DFT results

## ZrTiSe4 (C2/m), sheet, 2 layers
rVV10 results
mean density of states in a window of roughly ±0.2 eV centred on E$_F$: 0.185 states/eV per atom

## TiPdSi (P-62m), (10-10) facet, 3.7 Å thick layer
r²SCAN+SOC results
specific surface energy: 2.14 J/m2

## Ti$_2$In$_5$ (P4/mbm), (100) facet, 9.9 Å thick layer
HSE06 hybrid DFT results
mean density of states in a window of roughly ±0.2 eV centred on E$_F$: 0.586 states/eV per atom

## WAl$_3$ (Pmm2), neutral W on the Al site (W$_\text{Al}$) (site 2 of 3), supercell size: 32 atoms, chemical potential limit: W-rich
r2SCAN meta-GGA results
formation energy E$_f$: 0.46 eV

## SnSi6C2Ge5 (P1), As substituting for Ge (site 1 of 5), 1 in 10
DFT (PBEsol) results
substitution energy: 0.27 eV

## Ti$_2$WRu (P4/mmm), substitutional Pd impurity at the Ru site (Pd$_\text{Ru}$), 10% Pd-doped
HSE06 hybrid DFT results
mean density of states in a window of roughly ±0.4 eV centred on E$_F$: 0.588 states/eV per atom

## SrCo$_2$N$_2$ (I4/mcm), (100) facet, 12.0 Å thick layer
HISS+SOC results
ionization potential (IP): 3.46 eV

## MgAu$_8$Ga$_2$ (C2/m), (110) facet, 7.7 Å thick layer
MS0 results
vacuum work function: 5.00 eV

## GaN, (110) film, about 8 Å thick, with Al for the outermost Ga
HSE06 hybrid DFT results
ionization potential (IP): 5.08 eV

## TiAl$_2$ (I4$_1$/amd), substitutional Bi impurity at the Ti site (Bi$_\text{Ti}$), 1 out of 8
r2SCAN meta-GGA results
unit-cell parameter a: 3.993 Å
lattice constant c: 24.71 Å
mean distance between the dopant and its 12 nearest neighbours: 2.939 Å
per-atom volume change ΔV/V$_0$: 4.498 %

## Ti$_2$Cu$_3$Al (P6$_3$/mmc), neutral missing Al atom (V$_\text{Al}$), 36-atom host supercell, chemical potentials taken from the elemental phases
r2SCAN meta-GGA results
formation energy E$_f$: 3.02 eV

## Si$_2$Te$_2$I (P-1), sheet, 2 ML
HSE06+D3 results
electron affinity (EA): 3.23 eV

## SrHgPb (Cmc2$_1$), substitutional Ta impurity at the Sr site (Ta$_\text{Sr}$), 1 out of 8
DFT (PBEsol) results
substitution energy: 4.87 eV

## Zr$_6$FeCo$_5$ (Cmmm), (010) facet, 20.0 Å thick layer
r2SCAN meta-GGA results
vacuum work function: 3.96 eV

## MgYPd$_4$Sn$_2$ (R-3m), (10-10) facet, 6.7 Å thick layer
HISS results
mean density of states in a window of roughly ±0.2 eV centred on E$_F$: 0.373 states/eV per atom

## ordered CsHgBrI$_{0.5}$Cl$_{1.5}$ (Pm)
r2SCAN meta-GGA results
remark: doubtful: the cell and its end members may not have kept one structure
excess enthalpy over a mechanical mixture of P21/m CsHgBrI$_2$ and P21/m CsHgBrCl$_2$: 5.222 meV/atom

## Ag$_2$Cu (P-3m1), substitutional Cd impurity at the Ag site (Cd$_\text{Ag}$) (site 1 of 3), 1 out of 24
r2SCAN meta-GGA results
substitution energy: -0.19 eV

## spinel ZnGa2O4 (Fd-3m), Se substituting for O, 1 in 16
DFT-LDA results
remark: doubtful: it includes the strain energy of another functional's geometry
substitution energy: 4.92 eV

## Ti$_2$In$_2$N (R-3m), (10-11) facet, 10.8 Å thick layer
DFT-LDA results
remark: doubtful: it includes the strain energy of another functional's geometry
specific surface energy: 2.01 J/m2

## sphalerite (ZnS)
DD-PBE0 results
theoretical largest eigenvalue gap in the neighborhood of the Fermi level: 3.396 eV
theoretical gap between the highest occupied and lowest unoccupied levels: 3.396 eV
observed: band gap 3.68 eV (zinc blende, direct, bulk)

## BaCaLa (P4/nmm), neutral missing La atom (V$_\text{La}$), 24-atom host supercell, chemical potentials taken from the elemental phases
AM05 results
remark: doubtful: it includes the strain energy of another functional's geometry
formation energy E$_f$: 2.70 eV

## In2Al3As5 (Cm), (010) surface, 4.1 Å film
r²SCAN+rVV10 results
electron affinity (EA): 3.59 eV

## Mn2Ag2AsS6 (C2/m), (110) surface, 15.2 Å film
HSE12 results
remark: not the ground state
net spin moment: 0.52 μB/atom

## alpha-MoB$_2$
WC results
mean density of states in a window of roughly ±0.4 eV centred on E$_F$: 0.499 states/eV per atom